Computed values

r2SCAN+rVV10 run on Al solute at the Ir(111)∥BLG coincidence-lattice interface, one solute atom per 0.83 nm², matched at 13:16 surface cells, rotated by 13.9°, graphene strained by -0.5% and -0.5% (remark: the same calculation in r2SCAN missed its lab check; an idealized interface, with no sites tried inside the graphene) finished: per-solute change in Griffith work of fracture with the solute retained on the graphene surface (Rice-Wang theory, negative if embrittling) = 4.62 eV, change in the work of separation per unit interface area, solute segregated to the graphene fracture surface = 0.89 J/m²
r2SCAN run on Ta solute at the Σ5(210)[001] STGB in bcc W, one solute atom per 0.90 nm² (remark: only its sign was checked against measurements) finished: Rice-Wang change in work of separation per solute atom, solute at its most stable site on either fracture surface (negative if embrittling) = 0.01 eV, areal change in separation energy caused by the solute, for the most favorable site on either fracture surface = 0.00 J/m²
PBEsol run on interstitial C at the coincidence interface of Al3Sc(111) with N-terminated WC-type TaN(0001), one solute atom per 0.87 nm², matched at 1:4 surface cells, rotated by 0°, TaN strained by -1.6% and -1.6% (remark: the same calculation in r2SCAN missed its lab check; an idealized interface, with no sites tried inside the TaN; the conductor would break within itself first; the fracture surfaces are metastable) finished: ΔW_sep per solute atom (Rice-Wang), solute on the Al3Sc fracture surface, negative for embrittlement = -0.57 eV
r2SCAN run on Hf at the Ir Σ11 (113) symmetric tilt GB with [1-10] tilt axis (fcc), one solute atom per 0.86 nm² (remark: only its sign was checked against measurements) finished: Rice-Wang change in work of separation per solute atom, solute at its most stable site on either fracture surface (negative if embrittling) = -0.02 eV, areal change in separation energy caused by the solute, for the most favorable site on either fracture surface = 0.00 J/m²